At the PBEsol ΔSCF on r2SCAN+rVV10 geometries level, a Cl atom (in Cl3Ti; bonded to Ti, and to Pt of the surface; one of 2 alike) of the adsorbed product of the step TiCl4 → TiCl3* + Cl* on clean (111) surface of platinum (areal coverage of 0.94 per square nanometer) (remark: its lab check passed, but had no case like this; the program warned about the relaxation's electronic state; the product may have lower forms) shows a Cl 2p3/2 BE (vs. E_F, one-point calibration to experiment) of 198.24 eV. At the PBEsol ΔSCF on r2SCAN+rVV10 geometries level, a Cl atom (bonded to Al, and to Co of the surface; one of 3 alike) of intact adsorbed AlCl3 on clean (0001) surface of cobalt (areal coverage of 1.19 per square nanometer) (remark: its lab check passed, but had no case like this; at best metastable, as a reacted form is lower) shows a Cl 2p3/2 BE (vs. E_F, one-point calibration to experiment) of 198.63 eV.